Formula; Space group; System; Theory; Result; experiment
SrTiSi2O7; Cmcm; -0.75% axial strain in the [001] direction; r²SCAN; computed Eg^dir 4.321 eV; -
AlAsSe3; C2/m; -; HSE06+D3(BJ); "computed Eg^dir 1.646 eV; directional harmonic mean hole mass ⟨1/mh*⟩⁻¹ 0.745 m₀"; -
NbSbP2O10; P4mm; +1.6% isotropic strain within the (001) plane; HSE; computed Eg^dir 2.941 eV; -
Hg3CdSe2Te2; Pmm2; on the lattice of Hg3ZnSe2Te2; HSE; computed Eg^dir 0.300 eV; -
Ba3SrNb2O9; P-3m1; -; DD-RSH-CAM; computed Eg^dir 5.790 eV; -
sodium nitrite; Amm2; -; HSEsol; computed Eg^dir 3.211 eV; NaNO2 (Imm2): optical gap = 3.14 eV (293 K)
AgCNS; C2/c; -; MN15; computed Eg^dir 5.615 eV; -
CuHg2ScSe4; I-4; in the CuHg2AlSe4 lattice; HSE; computed Eg^dir 1.812 eV; -